Simulation summary

[r²SCAN+rVV10 with HSE06 band edges] P-421m BaS3(100) on P43212 Cu2S(102): band offset VBM(BaS3) − VBM(Cu2S) = -0.80 eV, band offset CBM(BaS3) − CBM(Cu2S) = 0.33 eV
[HSE06+SOC] In0.25Ga0.75As0.4375P0.5625/GaAs heterostructure, pseudomorphic on GaAs(110): band offset CBM(GaAs) − CBM(In0.25Ga0.75As0.4375P0.5625) = -0.064 eV, band offset VBM(In0.25Ga0.75As0.4375P0.5625) − VBM(GaAs) = -0.223 eV, calculated Eg(In0.25Ga0.75As0.4375P0.5625) = 1.592 eV, calculated Eg(GaAs) = 1.304 eV
[r2SCAN] O substituting for As at the As-terminated ErAs(001)/GaAs(001) interface, at a coverage of 1.56 × 10¹⁴ atoms cm⁻² (remark: the Fermi level reaches a band edge; a lone dopant may differ; an idealized interface; this method failed its lab check on Si and Ge): n-SBH shift relative to the undoped interface = -0.03 eV
[r2SCAN] NbGe2 on a Si(110) substrate: interfacial energy σ = 0.95 J m-2